Computed values

TaNiB in Cmcm, r2SCAN-relaxed structure, c < a < b by r²SCAN → ballistic-limit conductance per cross-sectional area, current crossing the (111) plane 0.529 ×10¹⁵ S/m²
YPd2Al in P63/mmc, r2SCAN-optimized geometry by r²SCAN → ballistic-limit conductance per cross-sectional area, current crossing the (0001) plane 0.513 ×10¹⁵ S/m², ballistic-limit conductance per cross-sectional area, current crossing the (10-10) plane 0.692 ×10¹⁵ S/m², ballistic-limit conductance per cross-sectional area, current crossing the (11-20) plane 0.670 ×10¹⁵ S/m², ballistic-limit conductance per cross-sectional area, current crossing the (10-11) plane 0.681 ×10¹⁵ S/m²
V2GeC MAX phase, r2SCAN-optimized geometry by r2SCAN with spin–orbit coupling → ballistic-limit conductance per cross-sectional area, current crossing the (0001) plane 0.683 ×10¹⁵ S/m², ballistic-limit conductance per cross-sectional area, current crossing the (10-10) plane 0.655 ×10¹⁵ S/m², ballistic-limit conductance per cross-sectional area, current crossing the (11-20) plane 0.650 ×10¹⁵ S/m², ballistic-limit conductance per cross-sectional area, current crossing the (10-11) plane 0.654 ×10¹⁵ S/m²
molybdenum (Mo) by GGA-PBEsol (remark: not checked against measurements) → ballistic-limit conductance per cross-sectional area, current crossing the (001) plane 1.31 ×10¹⁵ S/m², ballistic-limit conductance per cross-sectional area, current crossing the (110) plane 1.23 ×10¹⁵ S/m², ballistic-limit conductance per cross-sectional area, current crossing the (111) plane 1.29 ×10¹⁵ S/m², orientation-averaged ballistic conductance per unit area 1.28 ×10¹⁵ S/m²
hexagonal YPdAl, r2SCAN-optimized geometry by r2SCAN with spin–orbit coupling → ballistic-limit conductance per cross-sectional area, current crossing the (0001) plane 0.725 ×10¹⁵ S/m², ballistic-limit conductance per cross-sectional area, current crossing the (10-10) plane 0.403 ×10¹⁵ S/m², ballistic-limit conductance per cross-sectional area, current crossing the (11-20) plane 0.408 ×10¹⁵ S/m², ballistic-limit conductance per cross-sectional area, current crossing the (10-11) plane 0.690 ×10¹⁵ S/m²
Lu2Ni2In in Cmmm, r2SCAN-relaxed structure, c < a < b by LAK → ballistic-limit conductance per cross-sectional area, current crossing the (111) plane 0.686 ×10¹⁵ S/m²
BaCd2 in Imma, r2SCAN-relaxed structure, a < b < c by GGA-PBEsol → ballistic-limit conductance per cross-sectional area, current crossing the (111) plane 0.266 ×10¹⁵ S/m²
NbNiB2 in Pnma, r2SCAN-optimized geometry with lattice parameters b < a < c by LAK → ballistic-limit conductance per cross-sectional area, current crossing the (001) plane 0.188 ×10¹⁵ S/m², ballistic-limit conductance per cross-sectional area, current crossing the (100) plane 0.433 ×10¹⁵ S/m², ballistic-limit conductance per cross-sectional area, current crossing the (010) plane 0.365 ×10¹⁵ S/m², ballistic-limit conductance per cross-sectional area, current crossing the (110) plane 0.351 ×10¹⁵ S/m², ballistic-limit conductance per cross-sectional area, current crossing the (101) plane 0.372 ×10¹⁵ S/m², ballistic-limit conductance per cross-sectional area, current crossing the (011) plane 0.347 ×10¹⁵ S/m²
Cs5Cd2Tl11 in Amm2, after r2SCAN structural relaxation, unit cell with a < c < b by GGA-PBEsol → ballistic-limit conductance per cross-sectional area, current crossing the (111) plane 0.196 ×10¹⁵ S/m²
Pt5ZnAs in P4/mmm, r2SCAN-optimized geometry by LAK → ballistic-limit conductance per cross-sectional area, current crossing the (001) plane 0.476 ×10¹⁵ S/m², ballistic-limit conductance per cross-sectional area, current crossing the (100) plane 0.498 ×10¹⁵ S/m², ballistic-limit conductance per cross-sectional area, current crossing the (110) plane 0.508 ×10¹⁵ S/m², ballistic-limit conductance per cross-sectional area, current crossing the (101) plane 0.505 ×10¹⁵ S/m², ballistic-limit conductance per cross-sectional area, current crossing the (111) plane 0.510 ×10¹⁵ S/m²
LuIr2 in Fd-3m, r2SCAN structure by GGA-PBEsol → ballistic-limit conductance per cross-sectional area, current crossing the (001) plane 0.346 ×10¹⁵ S/m², ballistic-limit conductance per cross-sectional area, current crossing the (110) plane 0.332 ×10¹⁵ S/m², ballistic-limit conductance per cross-sectional area, current crossing the (111) plane 0.333 ×10¹⁵ S/m²
Hf2CuSb3 in P-4m2, r2SCAN-optimized geometry by r2SCAN with spin–orbit coupling → ballistic-limit conductance per cross-sectional area, current crossing the (001) plane 0.250 ×10¹⁵ S/m², ballistic-limit conductance per cross-sectional area, current crossing the (100) plane 0.493 ×10¹⁵ S/m², ballistic-limit conductance per cross-sectional area, current crossing the (110) plane 0.459 ×10¹⁵ S/m², ballistic-limit conductance per cross-sectional area, current crossing the (101) plane 0.465 ×10¹⁵ S/m², ballistic-limit conductance per cross-sectional area, current crossing the (111) plane 0.448 ×10¹⁵ S/m²
hexagonal ZrP in P63/mmc, r2SCAN structure by r2SCAN with spin–orbit coupling → ballistic-limit conductance per cross-sectional area, current crossing the (0001) plane 0.226 ×10¹⁵ S/m², ballistic-limit conductance per cross-sectional area, current crossing the (10-10) plane 0.314 ×10¹⁵ S/m², ballistic-limit conductance per cross-sectional area, current crossing the (11-20) plane 0.323 ×10¹⁵ S/m², ballistic-limit conductance per cross-sectional area, current crossing the (10-11) plane 0.310 ×10¹⁵ S/m²
gamma-MoNi3, axes labelled so that a is shorter than b by RPBE (remark: not checked against measurements) → ballistic-limit conductance per cross-sectional area, current crossing the (001) plane 0.384 ×10¹⁵ S/m², ballistic-limit conductance per cross-sectional area, current crossing the (100) plane 0.458 ×10¹⁵ S/m², ballistic-limit conductance per cross-sectional area, current crossing the (010) plane 1.16 ×10¹⁵ S/m², ballistic-limit conductance per cross-sectional area, current crossing the (110) plane 0.798 ×10¹⁵ S/m², ballistic-limit conductance per cross-sectional area, current crossing the (101) plane 0.448 ×10¹⁵ S/m², ballistic-limit conductance per cross-sectional area, current crossing the (011) plane 0.800 ×10¹⁵ S/m²
ScNiGe in Pnma, r2SCAN-optimized geometry with lattice parameters b < a < c by LAK → ballistic-limit conductance per cross-sectional area, current crossing the (001) plane 0.292 ×10¹⁵ S/m², ballistic-limit conductance per cross-sectional area, current crossing the (100) plane 0.400 ×10¹⁵ S/m², ballistic-limit conductance per cross-sectional area, current crossing the (010) plane 0.607 ×10¹⁵ S/m², ballistic-limit conductance per cross-sectional area, current crossing the (110) plane 0.546 ×10¹⁵ S/m², ballistic-limit conductance per cross-sectional area, current crossing the (101) plane 0.368 ×10¹⁵ S/m², ballistic-limit conductance per cross-sectional area, current crossing the (011) plane 0.550 ×10¹⁵ S/m²
HfOsSi in Ima2, r2SCAN-relaxed structure, c < a < b by GGA-PBEsol → ballistic-limit conductance per cross-sectional area, current crossing the (111) plane 0.256 ×10¹⁵ S/m²
YPtSi in Pnma, r2SCAN-optimized geometry with lattice parameters b < a < c by r²SCAN → ballistic-limit conductance per cross-sectional area, current crossing the (111) plane 0.515 ×10¹⁵ S/m²
La7Pd3 in P63mc, r2SCAN-optimized geometry by LAK → ballistic-limit conductance per cross-sectional area, current crossing the (0001) plane 0.299 ×10¹⁵ S/m², ballistic-limit conductance per cross-sectional area, current crossing the (10-10) plane 0.210 ×10¹⁵ S/m², ballistic-limit conductance per cross-sectional area, current crossing the (11-20) plane 0.214 ×10¹⁵ S/m², ballistic-limit conductance per cross-sectional area, current crossing the (10-11) plane 0.271 ×10¹⁵ S/m²
1T-cobalt ditelluride, r2SCAN-optimized geometry by LAK (remark: without dispersion, so weakly bound layers or chains may lie too far apart) → ballistic-limit conductance per cross-sectional area, current crossing the (0001) plane 0.321 ×10¹⁵ S/m², ballistic-limit conductance per cross-sectional area, current crossing the (10-10) plane 0.531 ×10¹⁵ S/m², ballistic-limit conductance per cross-sectional area, current crossing the (11-20) plane 0.534 ×10¹⁵ S/m², ballistic-limit conductance per cross-sectional area, current crossing the (10-11) plane 0.477 ×10¹⁵ S/m²
HfRhGe in Pnma, r2SCAN structure, axes b < a < c by LAK → ballistic-limit conductance per cross-sectional area, current crossing the (111) plane 0.453 ×10¹⁵ S/m²
Mg2Rh5GeB2 in P4/mbm, r2SCAN-optimized geometry by LAK → ballistic-limit conductance per cross-sectional area, current crossing the (001) plane 0.315 ×10¹⁵ S/m², ballistic-limit conductance per cross-sectional area, current crossing the (100) plane 0.223 ×10¹⁵ S/m², ballistic-limit conductance per cross-sectional area, current crossing the (110) plane 0.222 ×10¹⁵ S/m², ballistic-limit conductance per cross-sectional area, current crossing the (101) plane 0.308 ×10¹⁵ S/m², ballistic-limit conductance per cross-sectional area, current crossing the (111) plane 0.303 ×10¹⁵ S/m²
marcasite-type copper diselenide, r2SCAN-relaxed structure, c < a < b by r2SCAN with spin–orbit coupling → ballistic-limit conductance per cross-sectional area, current crossing the (111) plane 0.553 ×10¹⁵ S/m²
Hf3AlN in Cmcm, after r2SCAN structural relaxation, unit cell with a < c < b by GGA-PBEsol → ballistic-limit conductance per cross-sectional area, current crossing the (111) plane 0.666 ×10¹⁵ S/m²
Mg2Au in Pnma, r2SCAN-optimized geometry with lattice parameters b < a < c by r²SCAN → ballistic-limit conductance per cross-sectional area, current crossing the (001) plane 0.711 ×10¹⁵ S/m², ballistic-limit conductance per cross-sectional area, current crossing the (100) plane 0.656 ×10¹⁵ S/m², ballistic-limit conductance per cross-sectional area, current crossing the (010) plane 0.693 ×10¹⁵ S/m², ballistic-limit conductance per cross-sectional area, current crossing the (110) plane 0.713 ×10¹⁵ S/m², ballistic-limit conductance per cross-sectional area, current crossing the (101) plane 0.652 ×10¹⁵ S/m², ballistic-limit conductance per cross-sectional area, current crossing the (011) plane 0.715 ×10¹⁵ S/m²